DFT results

formula & system & method & remark & result \\
\hline
Ti in place of Ni at the interface of NiSi(001) on Si(001) & 1.12×10¹⁴ per cm² & r²SCAN & the contact is strongly strained; an idealized interface; this method failed its lab check & E(interstitial in Si interior) − E(main interface site) 3.02 eV; energy to move the dopant from the main interface site to the Ni site in the third atomic layer of NiSi 0.00 eV; energy with respect to the main interfacial site when substituting for nickel in the fourth atomic layer of NiSi 0.51 eV; energy at the Ni site in bulk NiSi relative to the main interface site 1.86 eV \\
ScRu/AlN(10-10) & - & r2SCAN with HSE06 band edges & this method failed its lab check & Schottky barrier height for electrons 2.23 eV; Schottky barrier height for holes 3.38 eV \\
O in place of P at the interface of TiN(001) on InP(001) & 1.43×10¹⁴ per cm² & HSE & a nearly equal site gives another shift; the Fermi level reaches a band edge; this method puts another site lower; a lone dopant may differ; an idealized interface; the same calculation in r2SCAN failed its lab check on Si and Ge & electron SBH 0.00 eV; barrier height for hole injection from the contact 1.35 eV \\
hexagonal BN(0001) grown on rhombohedral RbSmS2(0001) & - & r2SCAN+rVV10 & - & interface separation energy 0.20 J/m²; minimum atom–atom distance between film and substrate 3.14 Å; interface dipole potential 0.49 eV \\
Zr5Te4/6H-SiC(000-1) & - & r2SCAN with HSE06 band edges & this method failed its lab check & Schottky barrier height for electrons 1.06 eV; Schottky barrier height for holes 1.85 eV \\
VIr3/ZnO(0001) & - & r2SCAN with HSE06 band edges & this method failed its lab check & Schottky barrier height for electrons -0.75 eV; Schottky barrier height for holes 3.25 eV \\
β-(AlxGa1−x)2O3 (x = 0.375)–β-(AlxIn1−x)2O3 (x = 0.75) heterointerface, pseudomorphic on β-Al1.5In0.5O3(010) & - & a dielectric-dependent hybrid+SOC & - & CBO (β-Al1.5In0.5O3 relative to β-Al0.75Ga1.25O3) 0.030 eV; calculated band gap Eg of β-Al0.75Ga1.25O3 5.792 eV; calculated band gap Eg of β-Al1.5In0.5O3 6.116 eV \\
Fd-3m C(110) on I-42d CuInTe2(110) & - & r2SCAN+rVV10 with HSE06 band edges & - & VBO (C relative to CuInTe2) -1.01 eV; CBO (C relative to CuInTe2) 3.46 eV \\
film of tetragonal CoPt(001) on cubic GeTe(100) & - & r2SCAN+rVV10 with HSE06 band edges & this method failed a lab check: a barrier's change between two metals on one substrate & Schottky barrier height for electrons 0.25 eV; Schottky barrier height for holes 0.03 eV \\
Na(110) on top of NiGe(111) (MnP structure) & - & r2SCAN+rVV10 & - & work of interfacial separation per unit area 1.36 J/m²; work of adhesion (capped at twice the metal surface energy) 0.53 J/m²; equilibrium wetting angle θeq 0 °; vertical distance across the interface 1.45 Å \\
tetragonal WB(001) grown on hexagonal BaAgSb(10-10) & - & r2SCAN+rVV10 & - & minimum atom–atom distance between film and substrate 2.21 Å; interface dipole potential 0.95 eV \\
P4/mbm Nb3B2(100) on F-43m AlSb(110) & - & r2SCAN+rVV10 & this method failed a lab check: work of separation & interface separation energy 2.74 J/m² \\